Simulation summary

SnPtS2Se2 [C2/m], sheet, 2 layers / rev-vdW-DF2 / electron affinity (EA) 5.21 eV
potassium hexafluorobromate(11-20) [R-3m], 11.5-Å-thick slab / optPBE-vdW (remark: doubtful: it includes the strain energy of another functional's geometry) / specific surface energy 0.22 J/m2
In4GaP4As(100) [Imm2], 6.2-Å-thick slab / TM / calculated band gap 0.39 eV
Mo5Si3 [C2/c], Mg substituting for Mo (15-fold site), 1 in 20 / r²SCAN+D3(BJ) / ΔE_sub 1.01 eV
Ir2Pt [I4/mmm], Ga substituting for Pt, 1 in 9 / r²SCAN+rVV10 / near-Fermi-level density of states (DOS, window half-width ≈ 0.4 eV) 1.020 states/eV per atom
manganese pyrovanadate [P-1], neutral vacancy on the vanadium sublattice, 66-atom supercell, elemental reference states / DFT-HSE06 (remark: doubtful: it includes the strain energy of another functional's geometry) / formation enthalpy 9.80 eV
CoAs2O6(10-11) [P-31m], 12.1-Å-thick slab / EV93 (remark: not the ground state) / IP 5.98 eV
Al2Cu(010) [P21/m], 7.0-Å-thick slab / BEEF-vdW (remark: doubtful) / near-Fermi-level density of states (DOS, window half-width ≈ 0.2 eV) 0.296 states/eV per atom
Cs2BaCd2Te4(010) [C2/m], 7.1-Å-thick slab / HSE12 / electron affinity (EA) 2.56 eV
Cs2KRhF6(110) [Fm-3m], 12.7-Å-thick slab / DFT-r2SCAN / IP 4.83 eV
nickel metavanadate(010) [Amm2], 8.0-Å-thick slab / DFT-PBEsol / magnetic moment per atom 0.15 μB/atom
ordered LaAs0.5Sb0.5 [P63/mmc], neutral vacancy on the Sb sublattice, 32-atom supercell, elemental reference states / MACE-MPA-0 (machine-learned potential) / formation enthalpy 2.07 eV
Ba2CoAgN [P4/mmm], neutral Ag vacancy, 30-atom cell, from the pure elements / DFT-r2SCAN / formation enthalpy 0.27 eV
Ba3Zn4Ge2(110) [C2/m], 16.5-Å-thick slab / r²SCAN+SOC / work function Φ 3.09 eV
CaYAgIn [F-43m] / DFT-r2SCAN / near-Fermi-level density of states (DOS, window half-width ≈ 0.4 eV) 0.484 states/eV per atom
Ge3Si4C3 [Cm] / HSE12 / calculated band gap 0.00 eV
NbRh2Al3(110) [P4/mmm], 4.2-Å-thick slab / DFT-PBEsol (remark: doubtful: the k-mesh, or the interpolation on it, may be too coarse) / work function Φ 4.52 eV
ordered AlSb0.75P0.25 [P-43m] / DFT-r2SCAN / optical birefringence (extraordinary minus ordinary) 0.000
Pt2Zn4AlSi [P-6m2] / r²SCAN+SOC / near-Fermi-level density of states (DOS, window half-width ≈ 0.2 eV) 0.144 states/eV per atom
Pt4S4SeTe3 [Cm], Br at the S position (site 1 of 3), 1/12 substitution / vdW-DF3-opt1 / calculated ε(lowest unoccupied) − ε(highest occupied) 0.000 eV
AgCo2NiF8(100) [Cmmm], 9.9-Å-thick slab / DFT-HSE06 (remark: not the ground state; doubtful: it includes the strain energy of another functional's geometry) / specific surface energy 0.48 J/m2
MgVO3 [Cmcm] / vdW-DF / highest spin moment of any atom 0.976 Bohr magnetons
MgZn3SSe3(11-20) [P3m1], 4.0-Å-thick slab / DFT-HSE06 / IP 6.87 eV
Sc2InF7 [Cmmm], neutral vacancy on the F sublattice (site 1 of 3), 30-atom simulation cell / HISS / calculated largest gap near E_F 3.417 eV / calculated ε(lowest unoccupied) − ε(highest occupied) 1.253 eV / net spin magnetization integrated over the cell 1 Bohr magnetons / highest spin moment of any atom 0.122 Bohr magnetons
TiMo3S4Se4 [P3m1], Br at the S position (site 1 of 4), 1/16 substitution / rVV10 / near-Fermi-level density of states (DOS, window half-width ≈ 0.4 eV) 0.312 states/eV per atom
RbSeO4F [P-1] / r²SCAN0 / calculated band gap 6.48 eV
WMo4S5Se5 [Cm] / HSE06+D3(BJ) / calculated band gap 1.45 eV
Ru2NiCu(110) [P4/mmm], 7.2-Å-thick slab / DFT-HSE06 (remark: doubtful: it includes the strain energy of another functional's geometry) / specific surface energy 2.67 J/m2
K2ScSbTe4 [P2/m] / DFT-PBEsol / formation energy -0.88 eV/atom
ordered SnS1.2Se0.8 [P-3m1], neutral interstitial S, 45-atom supercell, elemental reference states / r²SCAN+D3(BJ)+SOC (remark: doubtful: it includes the strain energy of another functional's geometry) / formation enthalpy 1.07 eV
MgScZr2 [Pmm2], neutral antisite Mg on the Zr sublattice (next to 4 Mg, 2 Sc and 6 Zr), 32-atom supercell, elemental reference states / MACE-MPA-0 (machine-learned potential) / formation enthalpy 0.06 eV
SrPd2InSi [P4/nmm], Ca at the Sr position, 12.5% Ca-doped / DFT-r2SCAN / unit cell dimension a 4.390 angstrom / c 10.63 angstrom / average bond length at the dopant site (17 nearest neighbors) 3.378 angstrom / volume change per atom -0.657 %